formula & case & theory & minimum N-Mo distance between adsorbate N and surface Mo [Å] \\
\hline
tBuNH2 adsorbed on bare Mo(110) & associative (non-dissociative) adsorption at 0.89 nm⁻² & vdW-DF2 & 2.45 \\